Computed values

DD-PBE0 on HSE06 geometries predicts that a defect pair of a vacancy on the oxygen sublattice and a vacancy on the oxygen sublattice in HfZrO4 (Pc, No. 7) (polar orthorhombic phase, Hf and Zr in alternate (001) planes, charge -1, spin 1/2, on the O site with 2 Hf and 2 Zr at a mean 2.19 Å and the O site with 2 Hf and 2 Zr at a mean 2.19 Å, about C1 symmetry, nucleus: Zr with 5 O at 2.12 to 2.28 Å, with the most spin) (remark: hardly checked against measurements for such a metal; this charge is never the stable one; the orbital term is left out, and may be large; the isotropic part lacks core polarization) has a b(⁹¹Zr) (axial hf coupling, A∥ = a + 2b) of 10.3 MHz.